Calculated properties

| Compound | Symmetry | Functional | Surface energy γ [J m-2] |
|---|---|---|---|
| (001) Bi$_3$SbSe$_6$ surface | P2$_1$/m | r2SCAN+rVV10 | 0.29 |